Relaxed structures from a DFT study of these cases, among others:
- an antiparallel bilayer of WGe2N4 in AbBcBbA BaAcAaB stacking; sites lettered from the bottom, anions in capitals
- an antiparallel bilayer of WGe2N4 in AbBcBbA CbBaBbC stacking; sites lettered from the bottom, anions in capitals
- an antiparallel bilayer of WGe2N4 midway between AbBcBbA BaAcAaB and AbBcBbA CbBaBbC stacking; sites lettered from the bottom, anions in capitals
- an antiparallel bilayer of WGe2N4 in AbBcBbA AcCbCcA stacking; sites lettered from the bottom, anions in capitals
- an antiparallel bilayer of WGe2N4 sliding from AbBcBbA BaAcAaB to AbBcBbA CbBaBbC stacking; sites lettered from the bottom, anions in capitals
- an antiparallel bilayer of WGe2N4 with its upper layer shifted 1/6 of the cell's long diagonal from AbBcBbA AcCbCcA stacking; sites lettered from the bottom, anions in capitals
- an antiparallel bilayer of WGe2N4 with its upper layer shifted 5/12 of the cell's long diagonal from AbBcBbA AcCbCcA stacking; sites lettered from the bottom, anions in capitals
- an antiparallel bilayer of WGe2N4 with its upper layer shifted 7/12 of the cell's long diagonal from AbBcBbA AcCbCcA stacking; sites lettered from the bottom, anions in capitals

They can include metastable forms, forms that only their symmetry keeps from distorting, and reference structures, such as a clean host or a free molecule. Many lattices were held, and may come from another functional.

A free-standing sheet (4 Ge, 8 N and 2 W atoms), relaxed in r2SCAN+rVV10:
14
Lattice="2.5955 -1.4985 0 2.5955 1.4985 0 0 0 32" pbc="T T F"
N 0 0 6.966
Ge 1.73 0 7.56
N 1.73 0 9.414
W 3.461 0 10.635
N 1.73 0 11.855
Ge 1.73 0 13.709
N 0 0 14.301
N 0 0 17.699
Ge 3.461 0 18.291
N 3.461 0 20.145
W 1.73 0 21.365
N 3.461 0 22.586
Ge 3.461 0 24.44
N 0 0 25.034

A free-standing sheet (4 Ge, 8 N and 2 W atoms), relaxed in r2SCAN+rVV10 with the layers' lateral shift held:
14
Lattice="2.5955 -1.4985 0 2.5955 1.4985 0 0 0 32" pbc="T T F"
N 0.022 0 7.106
Ge 1.752 0 7.7
N 1.738 0 9.555
W 3.466 0 10.776
N 1.732 0 11.996
Ge 1.702 0 13.851
N 5.162 0 14.442
N 0.895 0 17.558
Ge 4.354 0 18.149
N 4.325 0 20.004
W 2.59 0 21.224
N 4.318 0 22.445
Ge 4.304 0 24.3
N 0.844 0 24.894

A free-standing sheet (4 Ge, 8 N and 2 W atoms), relaxed in r2SCAN+rVV10:
14
Lattice="2.5955 -1.4985 0 2.5955 1.4985 0 0 0 32" pbc="T T F"
N 0 0 7.288
Ge 1.73 0 7.882
N 1.73 0 9.736
W 3.461 0 10.957
N 1.73 0 12.178
Ge 1.73 0 14.032
N 0 0 14.619
N 1.73 0 17.381
Ge 0 0 17.968
N 0 0 19.822
W 3.461 0 21.043
N 0 0 22.264
Ge 0 0 24.118
N 1.73 0 24.712

A free-standing sheet (4 Ge, 8 N and 2 W atoms), relaxed in r2SCAN+rVV10 with the layers' lateral shift held:
14
Lattice="2.5955 -1.4985 0 2.5955 1.4985 0 0 0 32" pbc="T T F"
N 5.173 0 7.251
Ge 1.713 0 7.845
N 1.724 0 9.7
W 3.457 0 10.921
N 1.73 0 12.141
Ge 1.753 0 13.995
N 0.023 0 14.584
N 2.14 0 17.416
Ge 0.41 0 18.005
N 0.433 0 19.859
W 3.897 0 21.079
N 0.439 0 22.3
Ge 0.45 0 24.155
N 2.181 0 24.749

A free-standing sheet (4 Ge, 8 N and 2 W atoms), relaxed in r2SCAN+rVV10 with the layers' lateral shift held:
14
Lattice="2.5955 -1.4985 0 2.5955 1.4985 0 0 0 32" pbc="T T F"
N 5.179 0 7.193
Ge 1.718 0 7.787
N 1.726 0 9.642
W 3.458 0 10.862
N 1.73 0 12.082
Ge 1.747 0 13.937
N 0.016 0 14.528
N 2.58 0 17.472
Ge 0.849 0 18.063
N 0.866 0 19.918
W 4.328 0 21.138
N 0.869 0 22.358
Ge 0.878 0 24.213
N 2.608 0 24.807

A free-standing sheet (4 Ge, 8 N and 2 W atoms), relaxed in r2SCAN+rVV10 with the layers' lateral shift held:
14
Lattice="2.5955 -1.4985 0 2.5955 1.4985 0 0 0 32" pbc="T T F"
N 5.19 0 7.163
Ge 1.729 0 7.758
N 1.73 0 9.612
W 3.46 0 10.833
N 1.73 0 12.054
Ge 1.733 0 13.908
N 0.002 0 14.501
N 3.027 0 17.499
Ge 1.295 0 18.092
N 1.298 0 19.946
W 4.759 0 21.167
N 1.298 0 22.388
Ge 1.299 0 24.242
N 3.029 0 24.837

A free-standing sheet (4 Ge, 8 N and 2 W atoms), relaxed in r2SCAN+rVV10:
14
Lattice="2.5955 -1.4985 0 2.5955 1.4985 0 0 0 32" pbc="T T F"
N 0 0 7.189
Ge 1.73 0 7.783
N 1.73 0 9.638
W 3.461 0 10.858
N 1.73 0 12.079
Ge 1.73 0 13.933
N 0 0 14.525
N 3.461 0 17.475
Ge 1.73 0 18.067
N 1.73 0 19.921
W 0 0 21.142
N 1.73 0 22.362
Ge 1.73 0 24.217
N 3.461 0 24.811

A free-standing sheet (4 Ge, 8 N and 2 W atoms), relaxed in r2SCAN+rVV10 with the layers' lateral shift held:
14
Lattice="2.5955 -1.4985 0 2.5955 1.4985 0 0 0 32" pbc="T T F"
N 5.177 0 7.069
Ge 1.716 0 7.663
N 1.726 0 9.517
W 3.458 0 10.738
N 1.731 0 11.959
Ge 1.747 0 13.813
N 0.018 0 14.406
N 4.307 0 17.594
Ge 2.578 0 18.187
N 2.595 0 20.041
W 0.868 0 21.262
N 2.6 0 22.483
Ge 2.61 0 24.337
N 4.34 0 24.931

A free-standing sheet (4 Ge, 8 N and 2 W atoms), relaxed in rev-vdW-DF2:
14
Lattice="2.6087 -1.5061 0 2.6087 1.5061 0 0 0 32" pbc="T T F"
N 0 0 6.887
Ge 1.739 0 7.494
N 1.739 0 9.363
W 3.478 0 10.582
N 1.739 0 11.802
Ge 1.739 0 13.671
N 0 0 14.277
N 0 0 17.723
Ge 3.478 0 18.329
N 3.478 0 20.198
W 1.739 0 21.418
N 3.478 0 22.637
Ge 3.478 0 24.506
N 0 0 25.113

A free-standing sheet (4 Ge, 8 N and 2 W atoms), relaxed in rev-vdW-DF2 with the layers' lateral shift held:
14
Lattice="2.6087 -1.5061 0 2.6087 1.5061 0 0 0 32" pbc="T T F"
N 0.015 0 7.03
Ge 1.754 0 7.636
N 1.745 0 9.506
W 3.483 0 10.725
N 1.741 0 11.945
Ge 1.718 0 13.813
N 5.195 0 14.419
N 0.892 0 17.581
Ge 4.369 0 18.187
N 4.346 0 20.055
W 2.604 0 21.275
N 4.341 0 22.494
Ge 4.332 0 24.364
N 0.854 0 24.97

A free-standing sheet (4 Ge, 8 N and 2 W atoms), relaxed in rev-vdW-DF2:
14
Lattice="2.6087 -1.5061 0 2.6087 1.5061 0 0 0 32" pbc="T T F"
N 0 0 7.213
Ge 1.739 0 7.82
N 1.739 0 9.689
W 3.478 0 10.909
N 1.739 0 12.128
Ge 1.739 0 13.997
N 0 0 14.599
N 1.739 0 17.401
Ge 0 0 18.003
N 0 0 19.872
W 3.478 0 21.091
N 0 0 22.311
Ge 0 0 24.18
N 1.739 0 24.787

A free-standing sheet (4 Ge, 8 N and 2 W atoms), relaxed in rev-vdW-DF2 with the layers' lateral shift held:
14
Lattice="2.6087 -1.5061 0 2.6087 1.5061 0 0 0 32" pbc="T T F"
N 5.205 0 7.173
Ge 1.727 0 7.78
N 1.734 0 9.649
W 3.475 0 10.869
N 1.738 0 12.088
Ge 1.756 0 13.957
N 0.017 0 14.561
N 2.157 0 17.439
Ge 0.418 0 18.043
N 0.436 0 19.912
W 3.916 0 21.131
N 0.44 0 22.351
Ge 0.447 0 24.22
N 2.186 0 24.827

A free-standing sheet (4 Ge, 8 N and 2 W atoms), relaxed in rev-vdW-DF2 with the layers' lateral shift held:
14
Lattice="2.6087 -1.5061 0 2.6087 1.5061 0 0 0 32" pbc="T T F"
N 5.21 0 7.112
Ge 1.732 0 7.718
N 1.736 0 9.588
W 3.476 0 10.807
N 1.738 0 12.027
Ge 1.75 0 13.895
N 0.01 0 14.501
N 2.599 0 17.499
Ge 0.859 0 18.105
N 0.871 0 19.973
W 4.35 0 21.193
N 0.873 0 22.412
Ge 0.877 0 24.282
N 2.616 0 24.888

A free-standing sheet (4 Ge, 8 N and 2 W atoms), relaxed in rev-vdW-DF2 with the layers' lateral shift held:
14
Lattice="2.6087 -1.5061 0 2.6087 1.5061 0 0 0 32" pbc="T T F"
N 0 0 7.096
Ge 1.739 0 7.702
N 1.739 0 9.571
W 3.478 0 10.791
N 1.739 0 12.01
Ge 1.741 0 13.879
N 0.001 0 14.486
N 3.043 0 17.514
Ge 1.303 0 18.121
N 1.305 0 19.99
W 4.783 0 21.209
N 1.305 0 22.429
Ge 1.305 0 24.298
N 3.044 0 24.904

A free-standing sheet (4 Ge, 8 N and 2 W atoms), relaxed in rev-vdW-DF2:
14
Lattice="2.6087 -1.5061 0 2.6087 1.5061 0 0 0 32" pbc="T T F"
N 0 0 7.105
Ge 1.739 0 7.711
N 1.739 0 9.58
W 3.478 0 10.8
N 1.739 0 12.019
Ge 1.739 0 13.888
N 0 0 14.496
N 3.478 0 17.504
Ge 1.739 0 18.112
N 1.739 0 19.981
W 0 0 21.2
N 1.739 0 22.42
Ge 1.739 0 24.289
N 3.478 0 24.895

A free-standing sheet (4 Ge, 8 N and 2 W atoms), relaxed in rev-vdW-DF2 with the layers' lateral shift held:
14
Lattice="2.6087 -1.5061 0 2.6087 1.5061 0 0 0 32" pbc="T T F"
N 5.209 0 6.994
Ge 1.731 0 7.601
N 1.736 0 9.47
W 3.476 0 10.69
N 1.739 0 11.909
Ge 1.75 0 13.778
N 0.012 0 14.385
N 4.336 0 17.615
Ge 2.598 0 18.222
N 2.609 0 20.091
W 0.872 0 21.31
N 2.612 0 22.53
Ge 2.617 0 24.399
N 4.356 0 25.006

A free-standing sheet (4 Ge, 8 N and 2 W atoms), relaxed in optB86b-vdW:
14
Lattice="2.6063 -1.5047 0 2.6063 1.5047 0 0 0 32" pbc="T T F"
N 0 0 6.897
Ge 1.738 0 7.506
N 1.738 0 9.374
W 3.475 0 10.594
N 1.738 0 11.815
Ge 1.738 0 13.682
N 0 0 14.291
N 0 0 17.709
Ge 3.475 0 18.318
N 3.475 0 20.185
W 1.738 0 21.406
N 3.475 0 22.626
Ge 3.475 0 24.494
N 0 0 25.103

A free-standing sheet (4 Ge, 8 N and 2 W atoms), relaxed in optB86b-vdW with the layers' lateral shift held:
14
Lattice="2.6063 -1.5047 0 2.6063 1.5047 0 0 0 32" pbc="T T F"
N 0.016 0 7.036
Ge 1.754 0 7.645
N 1.744 0 9.513
W 3.479 0 10.733
N 1.739 0 11.954
Ge 1.715 0 13.821
N 5.189 0 14.429
N 0.892 0 17.571
Ge 4.366 0 18.179
N 4.342 0 20.046
W 2.602 0 21.267
N 4.337 0 22.487
Ge 4.327 0 24.355
N 0.852 0 24.964

A free-standing sheet (4 Ge, 8 N and 2 W atoms), relaxed in optB86b-vdW:
14
Lattice="2.6063 -1.5047 0 2.6063 1.5047 0 0 0 32" pbc="T T F"
N 0 0 7.221
Ge 1.738 0 7.83
N 1.738 0 9.697
W 3.475 0 10.918
N 1.738 0 12.138
Ge 1.738 0 14.005
N 0 0 14.61
N 1.737 0 17.39
Ge 0 0 17.995
N 0 0 19.862
W 3.475 0 21.082
N 0 0 22.303
Ge 0 0 24.17
N 1.737 0 24.779

A free-standing sheet (4 Ge, 8 N and 2 W atoms), relaxed in optB86b-vdW with the layers' lateral shift held:
14
Lattice="2.6063 -1.5047 0 2.6063 1.5047 0 0 0 32" pbc="T T F"
N 5.2 0 7.18
Ge 1.725 0 7.789
N 1.732 0 9.656
W 3.472 0 10.877
N 1.736 0 12.097
Ge 1.755 0 13.964
N 0.017 0 14.571
N 2.154 0 17.429
Ge 0.417 0 18.036
N 0.436 0 19.903
W 3.913 0 21.123
N 0.44 0 22.344
Ge 0.447 0 24.211
N 2.184 0 24.82

A free-standing sheet (4 Ge, 8 N and 2 W atoms), relaxed in optB86b-vdW with the layers' lateral shift held:
14
Lattice="2.6063 -1.5047 0 2.6063 1.5047 0 0 0 32" pbc="T T F"
N 5.205 0 7.12
Ge 1.73 0 7.729
N 1.734 0 9.596
W 3.473 0 10.817
N 1.736 0 12.037
Ge 1.749 0 13.904
N 0.011 0 14.513
N 2.595 0 17.487
Ge 0.858 0 18.096
N 0.87 0 19.963
W 4.346 0 21.183
N 0.872 0 22.404
Ge 0.876 0 24.271
N 2.614 0 24.88

A free-standing sheet (4 Ge, 8 N and 2 W atoms), relaxed in optB86b-vdW with the layers' lateral shift held:
14
Lattice="2.6063 -1.5047 0 2.6063 1.5047 0 0 0 32" pbc="T T F"
N 0 0 7.104
Ge 1.737 0 7.713
N 1.737 0 9.581
W 3.475 0 10.801
N 1.737 0 12.022
Ge 1.739 0 13.889
N 0 0 14.498
N 3.04 0 17.502
Ge 1.302 0 18.111
N 1.304 0 19.978
W 4.778 0 21.199
N 1.303 0 22.419
Ge 1.303 0 24.287
N 3.041 0 24.896

A free-standing sheet (4 Ge, 8 N and 2 W atoms), relaxed in optB86b-vdW:
14
Lattice="2.6063 -1.5047 0 2.6063 1.5047 0 0 0 32" pbc="T T F"
N 0 0 7.113
Ge 1.738 0 7.722
N 1.738 0 9.589
W 3.475 0 10.81
N 1.738 0 12.03
Ge 1.738 0 13.897
N 0 0 14.507
N 3.475 0 17.493
Ge 1.737 0 18.103
N 1.737 0 19.97
W 0 0 21.19
N 1.737 0 22.411
Ge 1.737 0 24.278
N 3.475 0 24.887

A free-standing sheet (4 Ge, 8 N and 2 W atoms), relaxed in optB86b-vdW with the layers' lateral shift held:
14
Lattice="2.6063 -1.5047 0 2.6063 1.5047 0 0 0 32" pbc="T T F"
N 5.203 0 7.005
Ge 1.728 0 7.613
N 1.734 0 9.481
W 3.473 0 10.701
N 1.737 0 11.922
Ge 1.749 0 13.789
N 0.013 0 14.399
N 4.331 0 17.601
Ge 2.595 0 18.211
N 2.607 0 20.078
W 0.871 0 21.299
N 2.61 0 22.519
Ge 2.615 0 24.387
N 4.353 0 24.995

A free-standing sheet (4 Ge, 8 N and 2 W atoms), relaxed in LDA:
14
Lattice="2.5829 -1.4912 0 2.5829 1.4912 0 0 0 32" pbc="T T F"
N 0 0 6.931
Ge 1.722 0 7.52
N 1.722 0 9.369
W 3.444 0 10.576
N 1.722 0 11.783
Ge 1.722 0 13.632
N 0 0 14.221
N 0 0 17.779
Ge 3.444 0 18.368
N 3.444 0 20.217
W 1.722 0 21.424
N 3.444 0 22.631
Ge 3.444 0 24.48
N 0 0 25.069

A free-standing sheet (4 Ge, 8 N and 2 W atoms), relaxed in LDA with the layers' lateral shift held:
14
Lattice="2.5829 -1.4912 0 2.5829 1.4912 0 0 0 32" pbc="T T F"
N 0.012 0 7.113
Ge 1.734 0 7.703
N 1.727 0 9.552
W 3.447 0 10.759
N 1.723 0 11.965
Ge 1.705 0 13.814
N 5.148 0 14.403
N 0.879 0 17.597
Ge 4.322 0 18.186
N 4.304 0 20.035
W 2.58 0 21.241
N 4.3 0 22.448
Ge 4.292 0 24.297
N 0.849 0 24.887

A free-standing sheet (4 Ge, 8 N and 2 W atoms), relaxed in LDA:
14
Lattice="2.5829 -1.4912 0 2.5829 1.4912 0 0 0 32" pbc="T T F"
N 0 0 7.35
Ge 1.722 0 7.94
N 1.722 0 9.789
W 3.444 0 10.996
N 1.722 0 12.203
Ge 1.722 0 14.051
N 0 0 14.636
N 1.722 0 17.364
Ge 0 0 17.949
N 0 0 19.797
W 3.444 0 21.004
N 0 0 22.211
Ge 0 0 24.06
N 1.722 0 24.65

A free-standing sheet (4 Ge, 8 N and 2 W atoms), relaxed in LDA with the layers' lateral shift held:
14
Lattice="2.5829 -1.4912 0 2.5829 1.4912 0 0 0 32" pbc="T T F"
N 5.153 0 7.301
Ge 1.709 0 7.891
N 1.717 0 9.74
W 3.44 0 10.947
N 1.72 0 12.153
Ge 1.74 0 14.002
N 0.019 0 14.589
N 2.134 0 17.411
Ge 0.412 0 17.998
N 0.432 0 19.847
W 3.878 0 21.053
N 0.436 0 22.26
Ge 0.444 0 24.109
N 2.166 0 24.699

A free-standing sheet (4 Ge, 8 N and 2 W atoms), relaxed in LDA with the layers' lateral shift held:
14
Lattice="2.5829 -1.4912 0 2.5829 1.4912 0 0 0 32" pbc="T T F"
N 5.158 0 7.216
Ge 1.714 0 7.806
N 1.718 0 9.655
W 3.441 0 10.862
N 1.721 0 12.069
Ge 1.734 0 13.917
N 0.011 0 14.506
N 2.572 0 17.494
Ge 0.849 0 18.083
N 0.862 0 19.931
W 4.307 0 21.138
N 0.864 0 22.345
Ge 0.869 0 24.194
N 2.591 0 24.784

A free-standing sheet (4 Ge, 8 N and 2 W atoms), relaxed in LDA with the layers' lateral shift held:
14
Lattice="2.5829 -1.4912 0 2.5829 1.4912 0 0 0 32" pbc="T T F"
N 5.164 0 7.192
Ge 1.721 0 7.782
N 1.721 0 9.63
W 3.443 0 10.837
N 1.721 0 12.044
Ge 1.725 0 13.893
N 0.002 0 14.482
N 3.011 0 17.518
Ge 1.289 0 18.107
N 1.292 0 19.956
W 4.736 0 21.163
N 1.292 0 22.37
Ge 1.293 0 24.218
N 3.015 0 24.808

A free-standing sheet (4 Ge, 8 N and 2 W atoms), relaxed in LDA:
14
Lattice="2.5829 -1.4912 0 2.5829 1.4912 0 0 0 32" pbc="T T F"
N 0 0 7.198
Ge 1.722 0 7.787
N 1.722 0 9.636
W 3.444 0 10.843
N 1.722 0 12.05
Ge 1.722 0 13.898
N 0 0 14.488
N 3.444 0 17.512
Ge 1.722 0 18.102
N 1.722 0 19.95
W 0 0 21.157
N 1.722 0 22.364
Ge 1.722 0 24.213
N 3.444 0 24.802

A free-standing sheet (4 Ge, 8 N and 2 W atoms), relaxed in LDA with the layers' lateral shift held:
14
Lattice="2.5829 -1.4912 0 2.5829 1.4912 0 0 0 32" pbc="T T F"
N 5.16 0 7.065
Ge 1.716 0 7.654
N 1.72 0 9.503
W 3.443 0 10.71
N 1.722 0 11.917
Ge 1.729 0 13.766
N 0.008 0 14.355
N 4.297 0 17.645
Ge 2.576 0 18.234
N 2.583 0 20.083
W 0.862 0 21.29
N 2.585 0 22.497
Ge 2.589 0 24.346
N 4.31 0 24.935

A free-standing sheet (4 Ge, 8 N and 2 W atoms), relaxed in r2SCAN+rVV10 with the layers' lateral shift held:
14
Lattice="2.5955 -1.4985 0 2.5955 1.4985 0 0 0 32" pbc="T T F"
N 2.588 1.483 7.148
Ge 1.723 -0.016 7.742
N 1.727 -0.006 9.597
W 3.459 -0.003 10.817
N 1.729 0 12.038
Ge 1.741 0.02 13.892
N 2.606 -1.477 14.484
N 2.585 0.353 17.516
Ge 0.855 0.354 18.108
N 0.866 0.375 19.962
W 4.328 0.378 21.183
N 0.868 0.381 22.403
Ge 0.872 0.391 24.258
N 2.603 0.391 24.852
